Simulation summary

According to r2SCAN with HSE06 band edges, an O(i) center in monoclinic wolframite ScNbO4 has a free-to-bound emission peak (radiative hole capture, initial q = -1) of 0.98 eV.